Simulation summary

compound, symmetry, measured, theory, remark, net magnetic moment [μB/atom]
nickel gallium oxide Ni2GaO4, "Fd-3m, cubic", -, r²SCAN, -, 0.43
copper chromium telluride Cu3CrTe4, "P-43m, cubic", -, r²SCAN, -, 0.00
Pd(AsF6)2, "P-1, triclinic", -, r2SCAN+rVV10, -, 0.00
intermetallic Ni5Pt7, "C2/m, monoclinic", -, r²SCAN, -, 0.57
NiAl24B7N32, "P1, triclinic", -, r²SCAN, the magnetic order is undecided, 0.05
Lu2CH2, "P-3m1, trigonal", -, r²SCAN, -, 0.00
hafnium titanium nitride Hf12TiN7, "R-3, rhombohedral", -, r²SCAN, -, 0.00
potassium lithium aluminum phosphide K2LiAlP2, "Ibam, orthorhombic", -, HSE06, -, 0.00
Rb8Li8Mg7VO16, P1, -, r²SCAN, -, 0.00
intermetallic Ru3Ir5, "I-4m2, tetragonal", -, r²SCAN, -, 0.00
Na2Pd3P3, Immm, -, r²SCAN, -, 0.00
HgSn3SbP, "P21/m, monoclinic", -, r²SCAN, -, 0.00
Bi23AuTe24Se24, "Cm, monoclinic", -, r2SCAN+rVV10, -, 0.00
silver cadmium gallium telluride AgCdGaTe3, "Cm, monoclinic", -, HSE06+D3, -, 0.00
Ce2SiBr2, R-3m, -, r2SCAN+D4, the magnetic order is undecided, 0.00
yttrium germanide Y3Ge2, "P4/mbm, tetragonal", -, r²SCAN, the magnetic order is undecided, 0.13
Ruddlesden-Popper Sr3Cr2O7, I4/mmm, -, HSE06, -, 0.00
Zr8O2N, "P-3m1, trigonal", -, r2SCAN+rVV10, -, 0.00
intermetallic HfCoNi, "Imma, orthorhombic", -, r²SCAN, the magnetic order is undecided, 0.00
ordered Ta0.2Nb0.8C, "R-3m, rhombohedral", -, r²SCAN, -, 0.00
V12IrGe3, Pmmm, -, r²SCAN, -, 0.00
bismuth molybdenum oxide BiMoO4, "Cmcm, orthorhombic", -, r²SCAN, -, 0.00
Si2BAs, "I-42d, tetragonal", -, r²SCAN, -, 0.00
Pt31ZrS32, Imm2, -, r²SCAN, -, 0.00
erbium iron silicide ErFe2Si2, "I4/mmm, tetragonal", -, r²SCAN, 4f moments left out, 1.00
strontium iridium oxide Sr2IrO5, "Pnma, orthorhombic", -, r2SCAN+rVV10, -, 0.00
Fe12SiB5, "Immm, orthorhombic", -, r²SCAN, -, 1.51
intermetallic RhAuSn2, "P-3m1, trigonal", -, r²SCAN, -, 0.00
intermetallic V9Fe3Ga4, "Pm, monoclinic", -, r²SCAN, the magnetic order is undecided, 0.08
Th3P4-type U3Sb4, -, saturation moment per atom 0.686 μB (Th3P4 type), r2SCAN+rVV10, -, 0.34
orthorhombic KNbO3, -, -, r²SCAN, -, 0.00
Ga11O15N, "P1, triclinic", -, HSE06, -, 0.00